{"compound": "ZnGaInO4", "system": "oxygen recoil atom, layered, Ga/Zn-ordered structure, axes b < a < c, bonded to 3 In and 1 Zn, 182-atom cell at 0 K, kicked along [0.54 -0.85 1], 38° from pointing at a bonded neighbour, on a line that passes 0.7 Å from the O atom 4.7 Å ahead, one trajectory after a recoil of 18.8 eV", "method": "r²SCAN molecular dynamics", "remark": "may be off, as a trajectory didn't conserve energy well", "PKA kinetic energy at t = 314.1 fs [eV]": 0.04, "PKA kinetic energy at t = 467.85 fs [eV]": 0.04}
{"compound": "Sb2Te3", "system": "antimony recoil atom, tetradymite, 6 Te neighbours, 140 atoms, 0 K, r2SCAN+rVV10 lattice, kick ~3° from a bond line, directed away from the bonded atom, 3° off the nearest bond, θ = 127° from c, impact parameter 0.2 Å at the Te atom 3.2 Å downstream, one simulation after a 22.6 eV kick", "method": "r²SCAN molecular dynamics", "PKA kinetic energy at t = 864.93 fs [eV]": 0.14}
{"compound": "WSe2", "system": "tungsten recoil atom, 2H polytype, coordinated by 6 Se, 150-atom supercell, T = 0 K, r2SCAN+rVV10 lattice parameters, recoil direction about 3° from [0001] and 48° from the direction to a bonded neighbor, impact parameter 0.2 Å with the Se atom 4.9 Å ahead, single trajectory at a recoil energy of 17.2 eV", "method": "r²SCAN molecular dynamics", "PKA kinetic energy at t = 97.23 fs [eV]": 1.59, "PKA kinetic energy at t = 141.22 fs [eV]": 1.42, "PKA kinetic energy at t = 211.38 fs [eV]": 0.02, "PKA kinetic energy at t = 316.38 fs [eV]": 0.04, "PKA kinetic energy at t = 473.88 fs [eV]": 0.20}
{"compound": "SiO2", "system": "silicon recoil atom, alpha-quartz lattice, 180-atom simulation box at 0 K, single 32.6 eV recoil event along [-0.41 0.18 0.24 -1] from a site 4-fold coordinated by O, 51° off head-on with a bonded neighbor, O atom 1.1 Å along and 1.2 Å off the launch line", "method": "r²SCAN molecular dynamics", "PKA kinetic energy at t = 3.76 fs [eV]": 27.34, "PKA kinetic energy at t = 5.31 fs [eV]": 24.50, "PKA kinetic energy at t = 7.77 fs [eV]": 21.84, "PKA kinetic energy at t = 11.35 fs [eV]": 19.26, "PKA kinetic energy at t = 16.16 fs [eV]": 14.99, "PKA kinetic energy at t = 25.31 fs [eV]": 5.47}
{"compound": "cubic AlAs", "space_group": "F-43m, cubic", "system": "aluminum recoil atom, struck atom bonded to 4 As, 29.7 eV transferred, single event, 144 atoms per cell, 0 K, initial momentum along [-1 0.15 0.55], 46° off the direction to a bonded atom, As lying 4.6 Å downrange at a lateral offset of 1.1 Å", "method": "r²SCAN molecular dynamics", "PKA kinetic energy at t = 405.86 fs [eV]": 0.24, "PKA kinetic energy at t = 609.39 fs [eV]": 0.65}